First-principles data

Calculations on tetragonal Cd2SSe in P-4m2 with WC (remark: doubtful: it includes the strain energy of another functional's geometry) yield an enthalpy of mixing ΔH_mix from the F-43m end members CdS and CdSe of 5.591 meV/atom.